DFT results

Q: What does DFT-r2SCAN give for Ba₄Bi₄CuIn [Amm2]?
A: The ΔEf is -0.9 eV per atom.

Q: What does DFT-r2SCAN give for GeK₃Ni₃O₁₇Ta₃ [P3m1]?
A: The computed band gap volume deformation potential is -2.40 eV, the dE_g/dP is 12.2 meV per GPa and the computed dE_g^dir/d ln V is -1.70 eV.